## Sc8Se7S5 (C2)
PET-MAD-S 1.6 (machine-learned potential) results
aggregate shear-wave velocity V<sub>S</sub>: 3.139 km s⁻¹
Debye characteristic temperature from elastic data: 363.2 K

## Cd<sub>2</sub>SnPbGe<sub>2</sub>P<sub>2</sub>As<sub>2</sub> (P1, No. 1)
PET-OMAD-S (machine-learned potential) results
aggregate shear-wave velocity V<sub>S</sub>: 1.871 km s⁻¹
Debye characteristic temperature from elastic data: 216.7 K

## V<sub>6</sub>CrMo<sub>3</sub> (Amm2, No. 38)
PET-OMat-S (machine-learned potential) results
aggregate shear-wave velocity V<sub>S</sub>: 2.128 km s⁻¹
Debye characteristic temperature from elastic data: 299.2 K

## LiCdInSe<sub>3</sub> (Cm, No. 8)
GGA-PBEsol results
aggregate shear-wave velocity V<sub>S</sub>: 1.659 km s⁻¹
Debye characteristic temperature from elastic data: 185.9 K

## Ba<sub>3</sub>Sr<sub>3</sub>Se<sub>2</sub>Te<sub>4</sub> (C2, No. 5)
PET-OMat-S (machine-learned potential) results
aggregate shear-wave velocity V<sub>S</sub>: 2.011 km s⁻¹
Debye characteristic temperature from elastic data: 195.9 K

## Ti<sub>3</sub>RuCu<sub>4</sub> (P4/mmm, No. 123)
GGA-PBEsol results
aggregate shear-wave velocity V<sub>S</sub>: 3.129 km s⁻¹
Debye characteristic temperature from elastic data: 440.9 K

## GaAlPSb (P-4m2, No. 115)
GGA-PBEsol results
aggregate shear-wave velocity V<sub>S</sub>: 2.956 km s⁻¹
Debye characteristic temperature from elastic data: 337.8 K

## Y<sub>6</sub>Sb<sub>3</sub>TeSe<sub>2</sub> (C2/m, No. 12)
MACE-MPA-0 (machine-learned potential) results
aggregate shear-wave velocity V<sub>S</sub>: 2.443 km s⁻¹
Debye characteristic temperature from elastic data: 266.1 K

## Cs<sub>5</sub>RbCl<sub>2</sub>Br<sub>4</sub> (C2/m, No. 12)
HSE12 results
aggregate shear-wave velocity V<sub>S</sub>: 1.313 km s⁻¹
Debye characteristic temperature from elastic data: 121.4 K

## Cs2KRbAg2Sb2 (Pm)
GGA-PBEsol results
aggregate shear-wave velocity V<sub>S</sub>: 1.184 km s⁻¹
Debye characteristic temperature from elastic data: 117.8 K

## Al<sub>2</sub>Ga<sub>3</sub>N<sub>3</sub>O<sub>3</sub> (Pmm2, No. 25)
MACE-MPA-0 (machine-learned potential) results
aggregate shear-wave velocity V<sub>S</sub>: 3.251 km s⁻¹
Debye characteristic temperature from elastic data: 469.4 K

## Ba<sub>3</sub>SrCl<sub>4</sub>Br<sub>4</sub> (I4mm, No. 107)
PET-OMAD-S (machine-learned potential) results
aggregate shear-wave velocity V<sub>S</sub>: 1.636 km s⁻¹
Debye characteristic temperature from elastic data: 170.3 K

## NiRh3Si8 (Pm-3m)
PET-OMAD-S (machine-learned potential) results
aggregate shear-wave velocity V<sub>S</sub>: 2.755 km s⁻¹
Debye characteristic temperature from elastic data: 380.6 K

## ordered GaP<sub>0.5</sub>Sb<sub>0.5</sub> (C2/m, No. 12)
GGA-PBEsol results
aggregate shear-wave velocity V<sub>S</sub>: 1.950 km s⁻¹
Debye characteristic temperature from elastic data: 242.0 K

## CaMgAsN3 (P21)
PET-OMat-S (machine-learned potential) results
aggregate shear-wave velocity V<sub>S</sub>: 4.016 km s⁻¹
Debye characteristic temperature from elastic data: 554.8 K

## La<sub>3</sub>YC<sub>8</sub> (Immm, No. 71)
MACE-MPA-0 (machine-learned potential) results
aggregate shear-wave velocity V<sub>S</sub>: 2.791 km s⁻¹
Debye characteristic temperature from elastic data: 366.5 K